Calculated properties

Ga3AlP2As2 (P-4m2) by r²SCAN (remark: doubtful: it includes the strain energy of another functional's geometry) => E_f -0.5 eV atom⁻¹
Ag₃V₂CrO₆ (C2/m, No. 12) by PBE+U => E_f -1.7 eV atom⁻¹
SbTaN₂O (Fmmm, No. 69) by SCAN (remark: doubtful: it includes the strain energy of another functional's geometry) => E_f -0.9 eV atom⁻¹
Zr₃Mo₃Bi₂ (R32, No. 155) by SevenNet-0 (machine-learned potential) => E_f 0.1 eV atom⁻¹